amorphous InGaZnO4 of low density (5.53 g/cm³), O atom (bonded to 1 In, 1 Ga and 1 Zn; to 1 In, 2 Ga and 1 Zn without the defect; 2.77 Å from the defect) at an O vacancy (charge 0; the missing O was bonded to 1 In, 1 Ga and 1 Zn; nearest metals Ga at 1.6 Å, In at 1.8 Å, Zn at 1.9 Å, Zn at 3.1 Å and Zn at 3.1 Å) by HSE06 on r2SCAN geometries (remark: such values missed their lab check; a learned potential made the glass; includes a lasting rearrangement of the glass) → electric quadrupole coupling constant C_Q of the O-17 nucleus 4.76 MHz